DFT results

Formula & Symmetry & Method & Remark & ΔH$_{mix}$ relative to MgCo$_{6}$Ge$_{6}$ (P6/mmm) and MgCo$_{6}$Si$_{6}$ (P6/mmm) [meV/atom] \\
\hline
MgCo$_{6}$Si$_{5}$Ge & #187 & PET-OMat-S (machine-learned potential) & doubtful: the cell and its end members may not have kept one structure & 12.97 \\